Within the study of a defect in HSE06 (with r2SCAN's lattice and size correction), an As-on-Si substitution in ScInSiO5 (space group Pnma) is found to have a As's donor level below the conduction-band bottom, by HSE06 of 1.60 eV, a defect's acceptor level by HSE06, above the valence-band top of 3.10 eV and a defect's deepest level by HSE06, from the nearer band edge of 1.60 eV.